Computed values

tetragonal CsRbTe (space group P4/nmm) / DFT-HSE06 / cell volume per atom 52 Å³ per atom
Ba3SiS4O (space group R3m) / MACE-MPA-0 (machine-learned potential) / cell volume per atom 28 Å³ per atom
cubic CuMgP (space group F-43m) / DFT-r2SCAN / cell volume per atom 16 Å³ per atom
tetragonal Hf3Sn8Ti (space group P422) / PET-OMat-S (machine-learned potential) / cell volume per atom 25 Å³ per atom
tetragonal Cu2InMg3 (space group P4/mmm), +1.5% biaxial strain parallel to (001) / DFT-HSE06 / cell volume per atom 18 Å³ per atom
monoclinic Br2ClHRb4 (space group P2/m) / MACE-MPA-0 (machine-learned potential) / cell volume per atom 37 Å³ per atom
trigonal OSeZn2 (space group P3m1), under 1 GPa / DFT (LDA) / cell volume per atom 16 Å³ per atom
tetragonal CoGe2IrY (space group I-4m2) / PET-OMat-S (machine-learned potential) / cell volume per atom 17 Å³ per atom